r2SCAN predicts that H interstitial at the 30° Shockley partial dislocation in Si (silicon) (Fd-3m, No. 227) (Burgers vector 1/6⟨112⟩, line along ⟨110⟩, glide plane (111), core structure: glide set, with its core atoms paired along the line, one defect per 15.4 Å of line) (remark: this method missed its lab check) has a binding energy to the dislocation (positive if they attract, Fermi level 0.14 eV above the valence band) of 0.64 eV and a binding energy to the dislocation (positive if they attract, Fermi level 0.73 eV above the valence band) of 0.68 eV.